DFT results

NaBiO2 in C2/c / r²SCAN, of the electrons alone, at long wavelengths / refractive index 2.181 / birefringence 0.243
Na3CuOTe in I4mm / DFT-r2SCAN (remark: without LO-TO splitting) / highest zone-center phonon 622 cm⁻¹